First-principles data

(101) surface of α-cristobalite SiO2 with 4.9 fluorine atoms per square nanometer, etch step (*O)3SiF + HF(g) → (*O)2SiF2 + *OH (HF breaking the Si-O back bond), A_cell = 1.63 nm² by r2SCAN+rVV10 (remark: this method missed its lab check on barriers) -> intrinsic activation barrier (referenced to the adsorbed reactants) 1.17 eV, saddle-point energy relative to the separated-reactant asymptote 0.90 eV, activation energy of the reverse reaction 0.87 eV, effective activation energy Ea,eff (greatest rise from any state to any later state) 1.17 eV
Y,Ce-codoped m-Hf0.5Zr0.5O2 (P21/c), 12.5% Y and 6.25% Ce per cation site, compensating V_O on 3.12% of O sites, no applied stress, one SQS realization with cell contents Hf13Zr13Y4Ce2O62 by r2SCAN+rVV10 (remark: not checked against measurements; the monoclinic phase is strongly distorted) -> ⟨ε∞⟩ 4.69
gas-phase reaction Al(iBu)3 + H2O → Al(iBu)2(OH) + isobutane by transition-state theory on ωB97M(2)//PBE0-D3(BJ) (remark: not checked against measurements; the reactants first form a complex; the barrier from the reactants' complex may be much higher) -> log10 of the effective first-order rate constant in s⁻¹ for 100 Pa of coreactant at 200 °C 3.1, log10 of the effective first-order rate constant in s⁻¹ for 100 Pa of coreactant at 300 °C 3.1, log10 of the effective first-order rate constant in s⁻¹ for 100 Pa of coreactant at 400 °C 3.0
amorphous In-Ga-Zn oxide (In:Ga:Zn = 1:3:6), O atom (neighbours Ga at 1.88 Å (which has 3 O), Zn at 2.00 Å (4 O), Zn at 2.07 Å (5 O), Zn at 2.16 Å (4 O); 3.02 Å from the defect) at an O vacancy (charge +1; the missing O was bonded to 2 Ga and 1 Zn; nearest metals Ga at 1.7 Å, Ga at 1.8 Å, Zn at 2.6 Å, Zn at 3.2 Å and Ga at 3.3 Å) by r²SCAN (remark: not checked against measurements; a learned potential made the glass; this form is never the stable one in HSE06) -> one-third of the trace of the ¹⁷O hyperfine tensor -23.1 MHz, smallest-magnitude principal value of the ¹⁷O hyperfine tensor -11.2 MHz, principal ¹⁷O hyperfine coupling constant of intermediate magnitude -11.5 MHz, largest-magnitude principal component of the oxygen-17 hyperfine interaction -46.6 MHz
amorphous Si3N4 with 4.3 F and 4.3 NH per nm², etch step (*N)3SiF + COF2(g) → (*N)2SiF2 + *N(COF) (COF2 breaking the Si-N back bond), at the Si that starts bonded to F at 1.58, N at 1.73, N at 1.77 and N at 1.80 Å, whose 1.77 Å bond breaks, 1.16 nm² cell by RPBE//r2SCAN+rVV10 (remark: not checked against measurements; its edge-sharing tetrahedra may be unusually reactive; one patch of a glass that a learned potential made; one site of one small amorphous model; the surface is metastable, as it has a lower form) -> energy of the product state with respect to the non-interacting reactants -0.30 eV
freestanding (-111)-oriented monoclinic ZrO2 (P21/c) thin film with a thickness of 5 cation layers, 5 H2O adsorbed on each surface per 44 Å² cell by PBEsol on r2SCAN+rVV10 geometries (remark: not checked against measurements; some molecules are loosely bound and turn easily; sensitive to the arrangement of H) -> absolute vacuum-level difference between the two surfaces 0.00 eV
interstitial O in amorphous In-Ga oxide (In:Ga = 3:1), at a site where it rests at charge 0 as a peroxide ion, with O bonded to Ga at 2.07 Å, In at 2.25 Å, In at 2.61 Å, and O bonded to In at 2.05 Å, In at 2.19 Å by HISS (remark: a learned potential made the glass; not checked against measurements, and a related check on crystals missed; one site in one model) -> charge-state transition level (0/2-) under the CBM 1.01 eV, charge-state transition level (0/2-) referenced to the VBM 2.21 eV
gas-phase dissociation Hf(NH2)(NMe2)⁺ → Hf(NH2) + NMe2⁺ by ωB97M-V//ωB97X-D3(BJ) (remark: not checked against measurements; a ground state's spin is unsure; the ion is taken intact, though it has a lower isomer) -> energy of dissociation at 0 K 6.58 eV
asymmetric 50° GB with boundary planes (-3 0 1) and (-5 -1 8) in WSi2 with the C11b structure by GGA-PBEsol (remark: not checked against measurements; a lower structure may exist) -> grain boundary formation energy 2.33 J/m²
InP (F-43m), ordered alloy with Ga on 1 of 4 In sites, neutral In3GaP4 cell of symmetry P-43m, in tension along [111], other stresses relaxed by RPBE (remark: not checked against measurements; earlier instabilities weren't tested) -> tensile σ_ideal (first true-stress peak) 9.19 GPa, critical engineering strain εc at peak tensile stress 13.1 %, relative change in theoretical tensile strength σth vs. the pure host -1.2 %
the reaction TaF5* + H* → TaF4* + HF* on Si-terminated TaSi2(10-12) by RPBE//rev-vdW-DF2 (remark: the barrier may be too low, as DFT didn't follow the whole path) -> activation barrier with respect to the separately adsorbed reactants 1.52 eV
Mn + Co system (two neutral atoms in free space), pair energy minus the sum of the isolated-atom energies, lowest state found by scalar-relativistic MP2 (remark: not checked against measurements) -> two-body interaction energy at 0.6 Å separation 563.7 eV, two-body interaction energy at 0.7 Å separation 304.8 eV, two-body interaction energy at 0.8 Å separation 173.3 eV, two-body interaction energy at 0.9 Å separation 99.65 eV, two-body interaction energy at 1 Å separation 55.46 eV, two-body interaction energy at 2 Å separation 0.186 eV
bare Ru(0001), reaction MoO2Cl2 → MoOCl2* + O* at a full inhibitor layer of trimethoxy(propyl)silane (bound by Si(nPr)(OMe)3 → SiC6H15O3* + ½ H2; 1.9 per nm²), 1.57 nm² cell by optB88-vdW//r2SCAN+rVV10 (remark: not checked against measurements; the inhibitors move aside, over an unknown barrier) -> ΔEr for forming the adsorbed products from the non-interacting reactants -2.27 eV
bare α-Al2O3(0001), surface Al atom (bonded to 3 O, and to N of the adsorbate; 0.4 Å above the adsorbate-free surface's top heavy atom) beside intact adsorbed SiH2(NEt2)2, coverage 0.73 per nm² by PBEsol ΔSCF on r2SCAN+rVV10 geometries (remark: its lab check passed, but had no case like this; partly dissociated, with a bond stretched by over 18%) -> ΔBE(Al 2p3/2) vs. the substrate peak -0.25 eV
tetragonal (P42/nmc) Hf0.5Zr0.5O2 with La on 12.5% of the cation sites and Nb on 12.5% of the cation sites, stress-free, one quasi-random Hf12Zr12La4Nb4O64 cell by HSE06 on r2SCAN+rVV10 geometries (remark: not checked against measurements) -> highest occupied state relative to that of the ferroelectric Pca2_1 phase (anion alignment) -0.08 eV, anion-aligned conduction band edge, with the polar Pca21 phase's conduction band edge as zero 0.17 eV
bulk InAs (F-43m) in which 3.12% of the indium sites are occupied by magnesium (impurity density 5.6×10²⁰ cm⁻³), periodic dopant array, charge state q = 0, cell fixed to the undoped r2SCAN+rVV10 lattice, no SOC by TASK on r2SCAN geometries (remark: not checked against measurements) -> doped-to-undoped band velocity ratio at the Fermi surface, corrected for supercell band folding 0.97, spectral weight of the unfolded band at the Fermi surface 99 %, Mg character of the band at the Fermi surface 0.3 %, host band weight on the substitution site before doping (at the Fermi surface) 0.8 %
tetragonal PbTiO3 (P4mm, tetragonal), interstitial Cr atom (Cr_i), chemical potentials referenced to the elemental phases by r2SCAN with HSE06 band edges (remark: a lower state may be missing; not checked against measurements) -> defect formation energy E^f for a mid-gap Fermi level -0.20 eV, most stable charge state with the Fermi level at midgap 2 e
gaseous PbF3, name: lead trifluoride by ωB97X-D3(BJ) -> net Hirshfeld charge on the Pb atom 0.84 e, Hirshfeld partial charge on each fluorine atom -0.28 e, integrated spin density on the Pb atom (Hirshfeld partitioning) 0.46, spin population (Hirshfeld) of each fluorine atom 0.18
InGaZnO4 (P2/m, monoclinic), In monovacancy (V_In), ordered-cation cell, In site, coordination number 6 (O), d_avg = 2.19 Å, M = 1 μB (q = -2), M = 0 μB (q = -3) by DD-r2SCAN (remark: such barriers missed their lab check, and real ones can be far lower) -> classical electron trapping barrier from configuration-coordinate potential energy curves, defect charge -2 before capture 0.07 eV, Marcus electron-capture barrier, q = -2 0.10 eV, Marcus barrier for valence-band hole capture by the -3 charge state 0.17 eV
bond breaking in a free RhCl molecule to give neutral Rh and Cl atoms by ωB97M-V//ωB97X-D3(BJ) (remark: not checked against measurements; a ground state's spin is unsure; an atom's spin-orbit lowering may be too small) -> bond dissociation energy D_0 3.73 eV
an isolated pair of neutral Ni and Xe atoms, lowest electronic state found by scalar-relativistic r2SCAN -> splitting between the two lowest-energy electron configurations found (R = 0.3 Å) 0.65 eV, splitting between the two lowest-energy electron configurations found (R = 0.4 Å) 0.92 eV, splitting between the two lowest-energy electron configurations found (R = 0.5 Å) 0.32 eV, splitting between the two lowest-energy electron configurations found (R = 0.6 Å) 0.15 eV, splitting between the two lowest-energy electron configurations found (R = 0.7 Å) 0.65 eV, splitting between the two lowest-energy electron configurations found (R = 2 Å) 0.54 eV
CoSi (P213, cubic), suspended 1.08 nm diameter [100]-oriented nanowire, 38 atoms per unit cell, composition Co19Si19 by RPBE on rescaled r2SCAN geometries (remark: this method missed its lab check on elements' work functions) -> workfunction ϕ 4.54 eV
Sr + Ba system (two neutral atoms in free space), lowest-lying electronic state obtained by scalar-relativistic r2SCAN -> splitting between the two lowest-energy electron configurations found (R = 1.2 Å) 0.22 eV, splitting between the two lowest-energy electron configurations found (R = 1.3 Å) 0.01 eV, splitting between the two lowest-energy electron configurations found (R = 1.4 Å) 0.16 eV, splitting between the two lowest-energy electron configurations found (R = 1.5 Å) 0.22 eV, splitting between the two lowest-energy electron configurations found (R = 1.6 Å) 0.07 eV, splitting between the two lowest-energy electron configurations found (R = 1.8 Å) 0.01 eV
clean molybdenum (110) surface, ordered monolayer of the alkyne C10H18 (R-C≡CH → RCC* + ½ H2, R = octyl), molecules packed at 4.09 per nm², 2 to a cell by optB88-vdW on rev-vdW-DF2 geometries (remark: this kind of calculation missed its lab check; such changes were mostly too negative; noisy by about 0.05 eV) -> work function shift ΔΦ on coating -0.82 eV
tetragonal P42/nmc ZrO2 with Ge substituting 25% of the cations, no applied stress, one SQS realization with cell contents Zr24Ge8O64 by GGA-PBEsol (remark: not checked against measurements; the tetragonal cell is distorted, and is tetragonal only on average) -> ⟨ε∞⟩ 5.27
rupture of the Ta–O bond of TaO(OH)2-OTaO(OH)2 (a molecular model of Ta2O5) on attack by acetic acid in water, microsolvated by 3 extra waters, 1 mol/L etchant, metal binds the entering ligand first by r2SCAN-D4/SMD//B3LYP-D4 (remark: this method missed its lab check; includes the metal's uptake of water; the metal may hold too few waters; forms with a further bridge, which can be much lower, were left out) -> ΔGRC relative to isolated reactants (T = 25 °C) -63.2 kJ mol⁻¹, free energy of the Ta–O bond-forming transition state TS1 relative to the isolated reactants at 25 °C -57.7 kJ mol⁻¹, ΔG of the first intermediate (bond unbroken, new non-aqua ligand on the metal) vs. separated reactants at 25 °C -103.4 kJ mol⁻¹, Gibbs free energy of the second transition state (H transfer) relative to the separated reactants at 25 °C -95.8 kJ mol⁻¹, ΔG(IM2) relative to isolated reactants (bond unbroken, new metal-bound group other than H₂O, T = 25 °C) -91.6 kJ mol⁻¹, Gibbs free energy change from the isolated reactants to transition state 3 (tantalum–oxygen bond scission) at 25 °C -30.4 kJ mol⁻¹
H/MoSi2(112) (tetragonal, Si termination, O precoverage 7.3 nm⁻²), slab cell with a surface area of 1.24 nm² by optB88-vdW//rev-vdW-DF2 (remark: the same calculation in rev-vdW-DF2 missed its lab check on clean surfaces; the surface itself rearranges; the layer rearranges into a lower form than its reference; the layer has a lower arrangement that the search missed; may include a further rebuilding of the surface) -> formation energy w.r.t. H2 gas -0.43 eV, ΔE_ads relative to the clean surface (positive = weaker adsorption) 0.11 eV
substitutional Al on the Hf site in the TaN(001)/m-HfO2(001)/TaN(001) metal–insulator–metal stack, site in the monoclinic-phase HfO2 film with 7 O bonds, 8.8 Å from the electrode's outermost plane at interface 2, 7.5×10¹³ cm⁻² by r²SCAN (remark: one site in one model; another charge is nearly as low) -> number of electrons the electrode gains from the defect, from Bader analysis 0.06, Q_Bader(Al) 2.59 e, minimum bond length at the Al atom (Al–O bond) 1.85 Å
amorphous In-Ga-Zn-O (In:Ga:Zn = 1:3:2), Zn atom (neighbours O at 1.96, 2.00 and 2.03 Å; H at 1.66 Å; nearest metal Zn at 3.04 Å; 1.66 Å from the defect) at interstitial H (charge -1; as H on metal; nearest metals Zn at 1.7 Å, Zn at 1.7 Å, Ga at 2.8 Å, Ga at 3.0 Å and Ga at 3.4 Å) by LAK on r2SCAN geometries (remark: such values missed their lab check; a learned potential made the glass; usually not the lowest form at this charge) -> QCC C_Q for Zn-67 19.9 MHz, asymmetry parameter η of the electric field gradient tensor 0.11
aqueous [MoCl6]⁻, octahedral, doublet by B3LYP-D4/C-PCM with 12 explicit outer waters -> average Mo–Cl bond length 2.354 Å, number of H-bonds donated by the solute to the outer waters 0.00, number of hydrogen bonds accepted from outer-sphere water molecules 3
free-standing (100) film of 3 cation layers cut from body-centred tetragonal (P42/mnm) AlN, hkl relative to a 5.3 Å × 5.3 Å × 3.1 Å cell, unpassivated by r2SCAN+rVV10 (remark: not checked against measurements) -> vertical distance from cation layer 1 to cation layer 2, counted from the surface and averaged over the upper and lower faces 2.446 Å
a-Ta2O5 slab with 4.7 surface OH per nm², reaction O-[C4H12NSi]* + Hf(NMe2)4 → O-Hf(NMe2)3* + [C4H12NSi]NMe2 (Hf(NMe2)4 = tetrakis(dimethylamido)hafnium) at a full inhibitor layer of bis(dimethylamino)dimethylsilane (bound by SiMe2(NMe2)2 + H* → SiC4H12N* + C2H7N; 3.1 per nm²), less one molecule per cell,, lateral cell area 1.27 nm², under 10 Pa of gas by transition-state theory on HSE06-D3(BJ)//r2SCAN+rVV10 (remark: not checked against measurements; from a constrained structure, not a true saddle; one patch of a glass that a learned potential made; other bonds change too; the slab has a lower form; the true top may be higher; with estimated vibrations) -> log10 of net reaction events per site per second at 150 °C, disregarding competing reactions -17.5, log10 of net reaction events per site per second at 250 °C, disregarding competing reactions -15.4, log10 of net reaction events per site per second at 350 °C, disregarding competing reactions -14.0